We ran RPBE on an adsorbed Ti monomer at a type-B step (triangular microfacet) on Ru(0001) (remark: the same calculation in r2SCAN+rVV10 missed its lab check on metal adatoms) and found that its adsorption energy at the step foot, relative to the free atom (negative = bound) is -5.885 eV.
When an O atom (bonded to 3 In and 1 Zn; 3.29 Å from the defect) at an O vacancy with one H 2.8 Å away (charge -1; as H on metal; the missing O was bonded to 3 In; the metals nearest to the vacant site are In at 1.4 Å, Zn at 2.0 Å, Zn at 2.4 Å, In at 2.5 Å and Zn at 3.2 Å) in amorphous In-Zn-O with In:Zn = 2:1 is calculated with LAK on r²SCAN geometries (remark: such values missed their lab check; a learned potential made the glass; the structure isn't a minimum in HSE06; it may ionize in a larger cell; metals trap two of the electrons, and in HSE06 such forms are almost never as stable as charge +1), the NQCC C_Q for ¹⁷O is -2.32 MHz.